DFT results

formula, space group, system, functional, "distance from the P atom to its nearest neighbour, Si (charge +2) [Å]", displacement of the P atom from the lattice site (charge +2) [Å], "distance from the P atom to its nearest neighbour, Si (charge +1) [Å]", displacement of the P atom from the lattice site (charge +1) [Å], "distance from the P atom to its nearest neighbour, Si (charge 0) [Å]", displacement of the P atom from the lattice site (charge 0) [Å]
beta-silicon nitride, P6_3/m, "phosphorus dopant on a nitrogen site, 6h lattice site, first shell of 3 Si atoms, mean neighbour separation 1.74 Å", DFT (r2SCAN), 2.21, 1.11, 2.09, 0.21, 2.07, 0.74